DFT results

| Compound | Symmetry | Case | experiment | Theory | Remark | Result |
|---|---|---|---|---|---|---|
| NiCoSi2(010) | #26 | film thickness 23.0 Å | - | DFT-PBE | - | DOS near EF (about ±0.2 eV) 0.393 states/eV per atom |
| L10 iron palladium | - | neutral Fe monovacancy (V_{Fe}), in-plane strain: +1.2% biaxial, plane: (001), cell size: 32 atoms, μ_Fe at the Fe-rich limit | - | DFT-PBE | - | defect formation energy 1.3 eV |
| Al4Fe2Be5 | #12 | Zn substitutional on Be (Zn_{Be}) (site 3 of 3), site fraction 1/15 | - | DFT-PBE | - | lattice parameter a 7.606 Å; unit-cell parameter b 4.402 Å; lattice parameter c 7.877 Å; doped-site bond distance d_avg, averaged over the 6 nearest neighbours 2.304 Å; volumetric strain based on volume per atom 1.973 % |
| L12 Ni3Pt(111) | - | film thickness 4.2 Å | - | PET-OMat-S (machine-learned potential) | - | surface energy 1.8 J/m^2 |
| BiSbTe3 | #160 | free-standing 2D crystal, 2 ML | - | PET-OMAD-S+D3(BJ) (machine-learned potential) | - | cleavage energy Ecl 0.8 J/m^2 |
| L11 CuNi(11-20) | - | film thickness 4.9 Å | - | DFT-PBEsol | - | average nearest-neighbor distance 2.393 Å; slab thickness d between the centres of the outermost atoms 3.648 Å; min. internuclear distance 2.369 Å |
| Sn4TeS3Se4 | #156 | - | - | revPBE+D3(BJ) | doubtful: it relaxed to a cell whose proportions differ from the given one's by over 8% | calculated direct gap Eg,dir 0.735 eV |
| Ti2CN | #166 | S substitutional on N (S_{N}), site fraction 1/7 | - | DFT (LDA) | doubtful: it includes the strain energy of another functional's geometry | substitution energy 2.7 eV |
| NbTaLi2O6 | #38 | W substitutional on Ta (W_{Ta}), site fraction 1/4 | - | DFT-PBE | - | substitution energy 3.2 eV |
| Ba3SSe2 | P-6m2 | neutral Se interstitial, 36-atom cell, from the pure elements | - | DFT-PBE | - | defect formation energy 0.4 eV |
| stishovite (SiO2) | P42/mnm | (110) surface, 9.0 Å film | SiO2 (phase not stated): mean surface energy 0.287 J/m² | rigid-ion Morse (force field) | - | surface energy 2.0 J/m^2 |
| Ni2PtIrSi4 | #6 | - | - | DFT-PBEsol | - | lattice parameter a 5.266 Å; unit-cell parameter b 3.482 Å; lattice parameter c 5.787 Å |